Calculated properties

HSE06 hybrid DFT gives CaNi3PdGa6 in Amm2 a density of states within about 0.4 eV of the Fermi level of 0.309 states/eV per atom and an energy of mixing from CaPd4Ga6 and CaNi4Ga6 in the P-6m2 structure of -1.242 meV/atom.

r2SCAN meta-GGA gives the point defect Ir_Pt in tetragonal Pt2AgSe4 in I41/amd (1 out of 8) a density of states within about 0.4 eV of the Fermi level of 0.416 states/eV per atom.

DFT (PBEsol) predicts that a neutral Fe-on-Mn antisite (14-fold site) in YMn8Fe4 in I4/mmm (26-atom cell) (remark: doubtful: it relaxed to a cell whose proportions differ from the given one's by over 8%) has a density of states within about 0.4 eV of the Fermi level of 1.313 states/eV per atom, a spin polarisation near the Fermi level of 5.34 %, a net spin moment of the cell of 7.078 μB and a largest spin moment on one atom of 1.820 μB.

DFT (PBEsol) gives trigonal La3RhAg2In3 in P31m a density of states within about 0.4 eV of the Fermi level of 0.873 states/eV per atom.

r2SCAN meta-GGA predicts that Sr2NiAuN in P4/mmm has a density of states within about 0.4 eV of the Fermi level of 0.483 states/eV per atom.

rMS-RPBEl gives TiP4 in Cmmm a density of states within about 0.4 eV of the Fermi level of 0.438 states/eV per atom.

MVS gives the point defect Pt_Co in cubic TiCoNiZn in F-43m (1 out of 8) a density of states within about 0.4 eV of the Fermi level of 0.747 states/eV per atom.

vdW-DF2 gives the point defect Hf_Nb in α-NbPd3 (1 out of 9) a density of states within about 0.4 eV of the Fermi level of 0.506 states/eV per atom.

DFT (PBEsol) predicts that La6PSb5 in C2/m has a density of states within about 0.4 eV of the Fermi level of 0.234 states/eV per atom.

DFT (PBEsol) predicts that the point defect As_Si (next to 2 Nb, 4 Pd and 3 Ti) in orthorhombic TiNbPd2Si2 in Pmn21 (dopant: As, 25%) (remark: doubtful: the average over energy may be far from the value at the Fermi level itself, and can even change the other way) has a density of states within about 0.4 eV of the Fermi level of 0.607 states/eV per atom.

DFT-LDA gives TiRh2Au6 in Immm a density of states within about 0.4 eV of the Fermi level of 0.556 states/eV per atom.

r²SCAN+SOC gives the neutral point defect v_Mo in tetragonal Ta3Mo2 in I4/mmm (25-atom supercell) a density of states within about 0.4 eV of the Fermi level of 0.886 states/eV per atom.

r2SCAN meta-GGA gives Au substituting for Nb (5-fold site) in γ-Nb4N3 in I4/mmm (1 in 20) a density of states within about 0.4 eV of the Fermi level of 0.401 states/eV per atom.

DFT (PBEsol) predicts that tetragonal Mg5Zn4 in I4/mmm has a density of states within about 0.4 eV of the Fermi level of 0.351 states/eV per atom.

mBEEF predicts that tetragonal LaRhAsO in P4/nmm has a density of states within about 0.4 eV of the Fermi level of 0.471 states/eV per atom.

DFT (PBEsol) gives monoclinic Ti12Al4C7P in Pm (close dopant pair) a density of states within about 0.4 eV of the Fermi level of 0.364 states/eV per atom and an interaction energy of the pair (negative for attraction) of -0.295 eV.

DFT-LDA gives the neutral point defect v_Al (next to 8 Al, 2 Cu and 2 Ti) in tetragonal TiAgCuAl9 in P4mm (24-atom supercell) a density of states within about 0.4 eV of the Fermi level of 0.479 states/eV per atom.

DFT (PBEsol) gives a neutral Sn vacancy (next to 1 Ge and 3 Sn) in Sn5SiGe6 in P1 (24-atom cell) a density of states within about 0.4 eV of the Fermi level of 0.275 states/eV per atom.

GAM predicts that trigonal NbW4AlN6 in P3m1 has a density of states within about 0.4 eV of the Fermi level of 0.617 states/eV per atom.

DFT (PBEsol) predicts that the neutral point defect v_Ni (next to 4 Co and 8 Ni) in tetragonal CoNi6Sb in P4/mmm (32-atom supercell) has a density of states within about 0.4 eV of the Fermi level of 1.164 states/eV per atom, a spin polarisation near the Fermi level of -53.17 %, a net spin moment of the cell of 16.25 μB and a largest spin moment on one atom of 1.882 μB.

r2SCAN meta-GGA predicts that trigonal La6RhSn2 in P31m has a density of states within about 0.4 eV of the Fermi level of 1.189 states/eV per atom.

DFT (PBEsol) gives hexagonal Mn3SnGe2 in P6/mmm a density of states within about 0.4 eV of the Fermi level of 0.619 states/eV per atom, a spin polarisation near the Fermi level of -5.40 % and a largest spin moment on one atom of 1.995 μB.

r2SCAN meta-GGA predicts that the point defect Sc_Ca (site 1 of 2) in orthorhombic Ca3MnN4 in Pmn21 (1 out of 12) has a density of states within about 0.4 eV of the Fermi level of 0.262 states/eV per atom, a spin polarisation near the Fermi level of 99.97 %, a net spin moment of the cell of 5 μB and a largest spin moment on one atom of 1.442 μB.

r2SCAN meta-GGA predicts that tetragonal TaNi6Ga in P4/mmm has a density of states within about 0.4 eV of the Fermi level of 0.402 states/eV per atom.